We ran DFT-HSE06 on an O vacancy holding one H (charge 0; as H on metal; the missing O was bonded to 2 In and 1 Ga; nearest metals Ga at 1.9 Å, In at 2.3 Å, In at 2.4 Å, In at 2.9 Å and Ga at 3.2 Å) in InGaZnO$_4$ in a low-density amorphous state at 5.24 g/cm³ (remark: not checked against measurements; a learned potential made the glass) and found that its relative energy E$_{rel}$ (zero at the mean of the two neighboring charge states, positive for a never-stable form) is 0.98 eV.

We ran G0W0@ωB97X-D3(BJ)//ωB97X-D3(BJ) on gaseous HfF(OH)3 (name: fluorotrihydroxohafnium) (remark: not checked against measurements) and found that its binding energy of occupied level 7 counted down from the HOMO, degenerate levels counted once is 17.0 eV, its binding energy of occupied level 8 counted down from the HOMO, degenerate levels counted once is 17.5 eV, its binding energy of occupied level 9 counted down from the HOMO, degenerate levels counted once is 30.4 eV and its binding energy of occupied level 10 counted down from the HOMO, degenerate levels counted once is 34.9 eV.

When the Si-Si bond of SiHF-Si on an edge of an H-terminated ten-atom silicon cluster (a (100) surface model), oxidized by peroxyacetic acid in the presence of HF in water (1 mol dm⁻³ preassociated etchant, 3 further water molecules treated explicitly, oxidation in more than one elementary step) is calculated with PBE0-D3(BJ)/SMD//B3LYP-D4 (remark: this method missed its lab check), the Gibbs energy of activation at 25 °C taken as the largest increase from the reactants or any preceding minimum is 65.6 kJ/mol and the per-bond log10 TST rate (rate in s⁻¹) for 1 M preassociated etchant at T = 25 °C is 1.3.

We ran DFT-r2SCAN on an O atom (bonded to 2 In and 1 Ga; 2.98 Å from the defect) at an O vacancy (charge +2; the missing O was bonded to 3 In; nearest metals In at 2.4 Å, In at 2.6 Å, In at 2.8 Å, In at 2.8 Å and Ga at 2.9 Å) in amorphous In-Ga-O with In:Ga = 3:1 (remark: such values missed their lab check; a learned potential made the glass) and found that its nuclear quadrupole coupling constant C_Q of ¹⁷O is 4.34 MHz and its electric-field-gradient (EFG) asymmetry η is 0.34.

When an oxygen divacancy in ordered Hf$_{0.5}$Zr$_{0.5}$O$_2$ in Pc, monoclinic (O site with Hf×2, Zr×2 at ⟨d⟩ = 2.19 Å plus O site with Hf×2, Zr×2 at ⟨d⟩ = 2.19 Å, spin moment 1 μB at q = -1, 0 μB at q = -2, metastable configuration for q = -2) is calculated with HISS + one-dimensional multiphonon theory with HSE06 coupling (remark: one charge is never the lowest (negative U); such values missed their lab check badly, and real capture can be far faster), the direct multiphonon electron capture cross-section at 300 K, charge state -1 is 5.7e-17 cm².

When Ge(OH)$_3$–OGe(OH)$_3$ + H2O (aqueous Ge–O cleavage, GeO$_2$ cluster model) (1 additional explicit water molecule(s), neat water, associative pathway) is calculated with ωB97M-V/C-PCM//B3LYP-D4 (remark: this method missed its lab check; in ωB97M-V/SMD it lies below a neighboring minimum, so is no barrier from that side), the activation free energy from the separated reactants to the first transition state (Ge–O bond formation) at 25 °C is 21.9 kJ/mol.

We ran DFT-HSE06 on a complex of silicon on the indium site and a missing phosphorus atom in InP (charge +1, spin 1/2, about Cs symmetry, nucleus: In with 3 P at 2.59 to 2.67 Å and 1 In at 3.22 Å, 4.13 Å from the atom with the most spin, mean of 2 alike) and found that its spin density integrated over the atom's Voronoi cell is 0.025 electrons, its s-orbital spin population in the atom's PAW sphere is 0.008 electrons, its p-orbital spin population in the atom's PAW sphere is 0.007 electrons and its integrated d spin density inside the atomic PAW sphere is 0.003 electrons.

We ran harmonic transition-state theory on rev-vdW-DF2 on MoCl$_4$* → MoCl$_3$* + Cl* on Mo(321) precovered with 5.4 Al/nm² (simulation cell of 1.11 nm² in the surface plane) (remark: this method missed its lab check on clean surfaces' barriers; it may split as it lands; may be too fast, as any rise to the separated fragments isn't counted) and found that its decadic logarithm of the forward rate coefficient in s⁻¹ at 200 °C is 12.2, its decadic logarithm of the forward rate coefficient in s⁻¹ at 300 °C is 12.4 and its decadic logarithm of the forward rate coefficient in s⁻¹ at 400 °C is 12.5.

We ran DFT-r2SCAN on a tungsten interstitial defect in AsGa (N↑ − N↓ equivalent to 1 μB at q = +1 and 0 μB at q = 0) (remark: such barriers missed their lab check, and real ones can be far lower) and found that its classical electron-capture energy barrier from the crossing of the configuration-coordinate curves, initial charge +1 is 0.01 eV, its Marcus activation energy for electron capture by the defect in charge state +1 is 0.01 eV and its hole capture barrier from Marcus theory (initial charge state 0) is 0.44 eV.

We ran ωB97M-V/SMD//B3LYP-D4 on the third transition state in the aqueous cleavage of the Si-Si bond of SiF3-SiH2CH3 (a cluster model of carbon-doped silicon) by F⁻ (3 further explicit waters, etchant at 1 mol/L, associative path; at this point: Si-Si breaks and H transfer) and found that its Si-Si Wiberg bond order (bond to the leaving group) is 0.25, its intrinsic atomic orbital partial charge on the central silicon atom is 1.96 e and its IAO partial charge of the leaving silicon atom is 0.28 e.

When tantalum on the gallium site in monoclinic Ga$_2$O$_3$ (charge +1, spin 1/2, on the Ga site with 6 O at a mean 2.00 Å, about Cs symmetry, nucleus: Ga with 4 O at 1.82 to 1.89 Å, 3.49 Å from the atom with the most spin, mean of 2 alike) is calculated with DD-PBE0 on HSE06 geometries (remark: sensitive to the k-mesh), the e²qQ/h for ⁶⁹Ga is 19.3 MHz and the spin density integrated over the atom's Voronoi cell is 0.001 electrons.

When an O atom (bonded to 2 In and 1 Zn; 3.58 Å from the defect) at interstitial H (charge -1; as H on metal; nearest metals Zn at 1.7 Å, Zn at 2.0 Å, In at 2.0 Å, In at 2.8 Å and Zn at 3.3 Å) in amorphous In-Zn-O with In:Zn = 1:2 is calculated with LAK on r²SCAN geometries (remark: such values missed their lab check; a learned potential made the glass; it may ionize in a larger cell; usually not the lowest form at this charge), the nuclear quadrupole coupling constant C_Q of ¹⁷O is 4.14 MHz.

We ran DFT-r2SCAN on interstitial O next to a vacancy of Al in Al3Nb in I4/mmm (vacancy on the 2b Al site, D022 structure) and found that its Ω$_{rel}$ (supercell size: 256 sites) is 6.8 Å³, its d$_{min}$(defect–Al) is 1.76 Å and its d(O–vac) is 2.17 Å.

We ran r²SCAN+rVV10 on the band of the symmetric C-H stretch of CH3 bonded to Pt (2 modes per cell) at the reacting site after the step Pt(MeCp)Me3 → Pt(MeCp)Me2* + Me* on clean Ir(111) (lateral cell size 1.0 nm²) (remark: such values missed their lab check in r2SCAN+rVV10; other bonds also changed, which the equation doesn't show; the product may have lower forms) and found that its lowest harmonic frequency in the band is 2992 cm-1 and its harmonic frequency ω of the band's highest-frequency mode is 2998 cm-1.

We ran r²SCAN on r²SCAN+rVV10 geometries on an N atom (in a molecule with no bond to the surface; bonded to 2 C and Si; one of 3 alike) of intact adsorbed SiH(NMe2)3 on α-cristobalite SiO2(101) with 2.4 OSiMe3 and 2.4 OH per nm² (coverage 0.61 per nm²) (remark: one of several forms of this termination) and found that its ground-state Bader charge of N is -1.57 e, its Bader charge on core-ionised N, counting the hole's positive charge is -1.34 e, its change in adsorbate Bader electron population from the ground state to the core-hole state (overestimates electron transfer) is 0.08 and its difference between the highest and lowest initial-state N 1s shifts of like atoms is 0.29 eV.

We ran DFT-r2SCAN on a hydrogen interstitial defect in cubic BN (charge 0, C3v symmetry, atom: the defect's H, with 1 N and 1 B as neighbours) and found that its largest principal self-force constant with all other atoms frozen is 26.9 eV/Å², its second-largest eigenvalue of the single-atom Hessian (all other atoms frozen) is 3.92 eV/Å², its lowest eigenvalue of the single-atom Hessian (all other atoms frozen) is 3.91 eV/Å² and its E$_{ZP}$(H) − E$_{ZP}$(D) in the harmonic approximation is 85 meV.